MgLa2SnO6 [R-3, no. 148] was studied in SG4 (remark: doubtful), where its hole conductivity effective mass (directional harmonic mean) equals 1.684 m_0.
Within r²SCAN, Lu3Co2Zn [P4/mmm] (on the lattice of Y3Co2Zn) is found to have a v_t (polycrystal) of 2.061 km/s and a θ_D from elastic constants of 246.7 K.